Simulation summary

We ran a collision-limit estimate on PBE0-D3(BJ) on the gas-phase reaction Mo(CO)6 → Mo(CO)5 + CO (remark: not checked against measurements) and found that its upper limit of log10 k∞ (k∞ in s⁻¹) at 200 °C is 0.0, its upper limit of log10 k∞ (k∞ in s⁻¹) at 300 °C is 3.2 and its upper limit of log10 k∞ (k∞ in s⁻¹) at 400 °C is 5.5.
When the gas-phase reaction InMe2Ph → InMe2 + Ph is calculated with a collision-limit estimate on PBE0-D3(BJ) (remark: not checked against measurements), the upper limit of log10 k∞ (k∞ in s⁻¹) at 200 °C is -13.7, the upper limit of log10 k∞ (k∞ in s⁻¹) at 300 °C is -7.9 and the upper limit of log10 k∞ (k∞ in s⁻¹) at 400 °C is -3.9.
We ran a collision-limit estimate on r2SCAN-D4//PBE0-D3(BJ) on the gas-phase reaction Co(CO)2(NO)(SMe2) → Co(CO)(NO)(SMe2) + CO (remark: not checked against measurements; the functionals disagree widely; the program warned about an electronic state) and found that its upper limit of log10 k∞ (k∞ in s⁻¹) at 200 °C is -1.5, its upper limit of log10 k∞ (k∞ in s⁻¹) at 300 °C is 1.9 and its upper limit of log10 k∞ (k∞ in s⁻¹) at 400 °C is 4.3.
When the gas-phase reaction Li(OiPr) → Li + OiPr is calculated with a collision-limit estimate on PBE0-D3(BJ) (remark: not checked against measurements), the upper limit of log10 k∞ (k∞ in s⁻¹) at 200 °C is -22.7, the upper limit of log10 k∞ (k∞ in s⁻¹) at 300 °C is -15.9 and the upper limit of log10 k∞ (k∞ in s⁻¹) at 400 °C is -11.1.